Calculated properties

PtAl2 [Fm-3m] (fluorite-type structure, under a constant hydrostatic pressure of 8 GPa, in tension along [100], other stresses relaxed, stress and strain counted from the hydrostatic state) was studied in DFT (PBEsol) (remark: past the first instability in r2SCAN), where its true tensile stress (at 25% tensile strain) equals 22.1 GPa, its true tensile stress (at 27.5% tensile strain) equals 24.8 GPa, its true tensile stress (at 30% tensile strain) equals 27.7 GPa, its true tensile stress (at 32.5% tensile strain) equals 30.9 GPa, its true tensile stress (at 35% tensile strain) equals 33.8 GPa and its true tensile stress (at 37.5% tensile strain) equals 36.4 GPa. Within RPBE, an ordered alloy with Mo on 1 of 16 W sites in W [Im-3m] (neutral W15Mo cell of symmetry Pm-3m, in tension along [100], other stresses relaxed) is found to have a true tensile stress (at 15% tensile strain) of 27.4 GPa and a true tensile stress (at 17.5% tensile strain) of 26.5 GPa. Within RPBE, ruthenium (Ru) [#225] (stretched along [100] with all other stress components relaxed to a constant 4 GPa hydrostatic pressure, stress and strain in excess of their hydrostatic values) is found to have a true tensile stress (at 1% tensile strain) of 3.15 GPa, a true tensile stress (at 2.5% tensile strain) of 7.73 GPa and a true tensile stress (at 5% tensile strain) of 15.6 GPa.